Calculated properties

- non-crystalline In–Ga–Zn oxide with [In]:[Ga]:[Zn] = 2:1:1, Ga atom (bonded to 4 O; 3.13 Å from the defect) at interstitial H (charge +1; as a hydroxyl; nearest metals In at 2.6 Å, In at 2.8 Å, Ga at 2.8 Å, In at 2.9 Å and Ga at 3.1 Å): r²SCAN (remark: not checked against measurements; a learned potential made the glass; without the cell's charged background, about 0.2 eV higher per unit of positive charge; with the core hole its sign may differ) Ga 1s binding energy shift without final-state effects, relative to the Ga average in the defect-free film 0.23 eV, initial-state chemical shift of the Ga 1s XPS binding energy from the same atom's defect-free value 0.12 eV